bare buckled-dimer Si(100)-p(2×2) + Br (10.2 nm⁻²), recoil ejection of SiBr3 from the surface, single 2.69 eV recoil event, entire SiBr₃ fragment knocked perpendicularly away from the surface, initially held by 1 Si–Si bond with its Si atom 1.15 Å lower than the highest atom, lateral cell area 1.18 nm², 0 K | r2SCAN molecular dynamics | largest force drawing SiBr₃ back toward the surface: 1.83 eV/Å | Δz of SiBr₃ at F_max: 0.890 angstrom | angle between the SiBr₃ velocity and the surface normal at the moment of escape: 12 deg | lateral kinetic energy of SiBr₃ as it clears the surface: 0.01 eV | kinetic energy of the SiBr₃ group about its centre of mass as it comes free: 0.06 eV | kinetic energy in the slab upon escape of the SiBr₃ species: 0.20 eV